First-principles data

When the HO-Si(NH)(O)-CH2-Si-H dimer structure (ε = −1%) is calculated with Quantum ESPRESSO (PBE, equivalent core), the O 1s shift is 0.75 eV and the Si 2p shift of the left atom is 2.97 eV. When CaBiO2Cl(0001) (R-3m) is calculated with DD-RSH-CAM, with the vacuum from r²SCAN+rVV10, the ionisation energy by DD-RSH-CAM is 10.37 eV and the electron affinity by DD-RSH-CAM is 6.13 eV.